formula & system & method & remark & transition-state Rh–O bond length for the bond being broken [Å] & absolute value of the transition-state imaginary frequency, frozen slab [1/cm] & net atomic Bader charges summed over the adsorbate in the transition state [e] & zero-point energy correction to the forward activation energy [eV] \\
\hline
ligand dissociation RhO(acac)* → acac* + RhO* on the (111) facet of Rh & acac: acetylacetonate & rev-vdW-DF2 & DFT didn't follow the whole path & 2.91 & 59 & -0.95 & -0.06 \\
reaction Rh(acac)* → Rh* + acac* on Al/Rh-terminated RhAl(110) & acac: acetylacetonate & rev-vdW-DF2 & an earlier saddle may be higher & 3.57 & 58 & -1.75 & -0.01 \\